PBE run on Cd2HgS3 (P3m1, No. 156) finished: atomic volume = 26.4 Å3/atom
LDA run on NiFe (R-3m), (10-10) surface, 5.7 Å film finished: net spin moment = 1.70 μB per atom
PBE run on titanium monosilicide (Cmmm, No. 65), (100)-oriented surface, 14.5 Å film (remark: doubtful: it includes the strain energy of another functional's geometry) finished: E_surf = 1.49 J/m²
PBEsol run on MoAlB (C2/c), Pb substituting for Al, 1 in 10 finished: cell parameter a = 3.209 angstrom, b-axis lattice constant = 14.13 angstrom, lattice parameter c = 3.118 angstrom, mean distance between the dopant and the closest atom = 2.545 angstrom, ΔV_atom/V_atom = 2.610 %
rev-vdW-DF2 run on Ge2BiSbS5 (R3m), neutral Sb-on-Bi antisite, 36-atom cell finished: average outward movement of the atoms coordinating the defect site = -0.045 angstrom, maximum change in position of a host atom = 0.155 angstrom
PBE+D3 run on delta-H4NBr, (110)-oriented surface, 8.4 Å film finished: electron affinity = 1.47 eV
HSE06@PBE run on Ta3NbO10 (Amm2, No. 38) finished: computed largest gap near E_F = 4.625 eV, computed energy gap between occupied and unoccupied states = 4.625 eV
PBE+D3 run on Cd3Zn2Se4Te (Cm, No. 8), (010)-oriented surface, 8.6 Å film (remark: doubtful: it includes the strain energy of another functional's geometry) finished: E_surf = 0.49 J/m²
PBE+D3 run on In2Ga3AlAsP5 (P1) finished: electron effective mass m* = 0.09 m₀
PBE run on Nb2AsP (Cm, No. 8) finished: cell parameter a = 12.07 angstrom, b-axis lattice constant = 3.413 angstrom, lattice parameter c = 10.22 angstrom
SCAN run on niobium diselenide (P63/mmc, No. 194), ultrathin sheet, 2 layers finished: computed energy gap = 0.00 eV; vs measured: bulk NbSe2 (2H, P63/mmc): band gap 0 eV (a metal, no gap)
SevenNet-0 (machine-learned potential) run on K3AgH2N2 (R3m, No. 160) finished: ΔH_f = 0.08 eV/atom